LaNd5N6 (space group C2/m, #12) / r²SCAN / minimum Nd–N interatomic distance: 2.56 Å / minimum La–N interatomic distance: 2.61 Å
Cs3RbCu2P2 (space group Pm, #6) / r²SCAN+rVV10 / minimum Cu–P interatomic distance: 2.22 Å / minimum Rb–Cu interatomic distance: 3.52 Å / minimum Cs–Cu interatomic distance: 3.53 Å
FeVMoO7 (space group P-1) / r²SCAN+U / minimum V–O interatomic distance: 1.66 Å / minimum Mo–O interatomic distance: 1.70 Å / minimum Fe–O interatomic distance: 1.97 Å
La3PtGa10 (space group Pmmm, #47) / r²SCAN / shortest Ga–Ga bond length: 2.44 Å / minimum Pt–Ga interatomic distance: 2.56 Å / minimum La–Ga interatomic distance: 3.24 Å